HSE06@PBE predicts that N replacing O (N_O) (site 3 of 6) in Mg₃InGaO₆ (R3m) (substitution level 1/18) has a calculated energy gap between occupied and unoccupied states of 1.977 eV, a total spin magnetic moment of the cell of 1 μB and a largest single-site spin moment (m_max) of 0.255 μB.
PBEsol predicts that Ge replacing Ga (Ge_Ga) in ordered Al₀.₇₅Ga₀.₂₅Sb₀.₅As₀.₅ (Fmm2) (substitution level 1/4) has a calculated energy gap between occupied and unoccupied states of 0.000 eV.